First-principles data

compound & symmetry & system & theory & remark & ⁵¹V nuclear quadrupole coupling constant (NQCC) [MHz] \\
\hline
4H-carborundum & P6_3mc & substitutional vanadium on the silicon site complexed with substitutional fluorine on the carbon site, 4H polytype, charge +1, spin 3/2, on the hexagonal site of C and the quasi-cubic site of Si, about C1 symmetry, nucleus: V with 3 C at 2.00 to 2.04 Å and 1 F at 2.05 Å, part of the defect and with the most spin & PBEsol on HSE06 geometries & not checked against measurements; this charge is never the stable one; a state with opposed spins is lower; the ground state is unsure; the sign means little, as η is near 1 & -5.39 \\